Computed values

compound, space group, system, method, remark, result
germanium (Ge), -, "substitutional cadmium impurity (Cd_Ge), at the measured lattice, charge -1, spin 1/2, about Cs symmetry, nucleus: Ge with 4 Ge at 2.44 to 2.46 Å, 6.25 Å from the atom with the most spin, mean of 2 alike", DD-PBE0 on HSE06 geometries, probably depends on the cell's size; sensitive to the k-mesh, Voronoi atomic spin population ρ 0.025 electrons
reaction 12/13 ZrAl3(s) + AlH3(N(CH3)3)(g) → 9/13 Al4C3(s) + AlN(s) + 12/13 ZrC(s) + 6 H2(g), -, -, rev-vdW-DF2, "this method missed its lab check, putting depositions too far uphill", "electronic energy change of the reaction, ΔE -2.70 eV; ΔG_rxn (200 °C, each gas at 1 bar) -6.27 eV; ΔG_rxn (300 °C, each gas at 1 bar) -6.79 eV; ΔG_rxn (400 °C, each gas at 1 bar) -7.33 eV"
rutile germanium(IV) oxide, No. 136, "interstitial argon (Ar_i), best-case growth conditions for incorporation, μ_Ar = 0 eV with the elemental standard state as zero", r²SCAN with HSE06 band edges, a lower state may be missing; the guest may have taken a host atom's site; not checked against measurements, defect formation energy at the valence band maximum (q = +2) 7.38 eV; defect formation energy with EF halfway between the VBM and CBM 11.14 eV
amorphous In-Ga-O with In:Ga = 3:1, -, "In atom (bonded to 6 O at 2.14 to 2.23 Å), defect-free, melt-quenched sample 5", LAK on r²SCAN geometries, "such values missed their lab check, which had only other elements; a learned potential made the glass; the sign means little, as η is near 1", ¹¹⁵In quadrupolar coupling constant C_Q -47 MHz